* clean (100) surface of MgO, surface Mg atom (bonded to 5 O; 2.2 Å below the adsorbate-free surface's top heavy atom) beside reacted NF3 (split into FN (on Mg and O) and 2 × F (on Mg)), 0.71 nm⁻² coverage: r²SCAN ΔSCF on r²SCAN+rVV10 geometries (remark: its lab check passed, but had no case like this; its calibration, in a metal, may not carry over; other products may be lower) Mg 2p3/2 BE (vs. E_vac of the adsorbate-free surface, one-point calibration to experiment) 53.64 eV